Calculated properties

Crystal; Symmetry; Theory; Volume [Å³ per atom]
La2Y3ScS9; P3m1; r²SCAN; 24.1